Calculated properties

Task: estimate the PBEsol ΔSCF on r2SCAN+rVV10 geometries result for a surface Co atom (bonded to 9 Co, and to 2 F of the adsorbate; 0.1 Å above the adsorbate-free surface's top heavy atom) beside reacted XeF2 (split into Xe (with no bond to the surface) and 2 × F (on Co)) on uncovered (0001) face of cobalt (coverage 1.19 × 10¹⁴ cm⁻²) (remark: its lab check passed, but had no case like this; other products may be lower; about the mean of a spin-split line).
Answer: core-level Co 2p3/2 binding-energy shift (relative to the substrate's own line) -0.21 eV